Calculated properties

Task: estimate the r2SCAN+U result for BaLiO12Si4V2 (P21/m).
Answer: volume 11.3 Å³/atom

Q: What does AMSET without the carriers' screening of phonons (r2SCAN's bands fitted to HSE06's, with spin-orbit coupling) give for CdSb3Zn2 (P21/c) (temperature: 600, bands: hse06, carriers: holes, doping: 19)?
A: The mobility of holes at 600 K by AMSET is 144 cm²/(V s), the mobility of holes at 600 K by AMSET along the second-best axis is 69 cm²/(V s), the share of polar phonons in the pure crystal's scattering of holes at 600 K is 94 %, the rate at which polar phonons scatter holes in the pure crystal at 600 K is 33.5 per ps, the mobility with 10¹⁹ holes per cm³ at 600 K by AMSET is 115 cm²/(V s) and the conductivity with 10¹⁹ holes per cm³ at 600 K by AMSET is 185 S/cm.

Q: What does hybrid DFT (HSE06) give for SrMg2N2 (Pnma)?
A: The calculated least direct gap is 3.15 eV, the density is 3.91 g/cm³ and the energy above competing phases is 47 meV/atom.

Task: estimate the AMSET without the carriers' screening of phonons (r2SCAN's bands fitted to HSE06's, with spin-orbit coupling) result for Au3TaTe4 (P-43m) (temperature: 900, bands: hse06, carriers: electrons, doping: 19).
Answer: Seebeck coefficient with 10¹⁹ electrons per cm³ at 900 K by AMSET -631 μV/K, peak power factor with electrons at 900 K by AMSET 18.8 μW/(cm K²), peak power factor with electrons at 900 K by AMSET along the best axis 18.8 μW/(cm K²), ratio of the best axis's peak power factor with electrons at 900 K by AMSET to the worst axis's at that doping 1.0 and peak figure of merit with electrons at 900 K for an assumed lattice 1.24